Simulation summary

Q: What does HSEsol give for In3AlP4 [P-43m] (remark: without LO-TO splitting)?
A: The maximum zone-center phonon frequency (no LO-TO splitting) is 407 cm-1.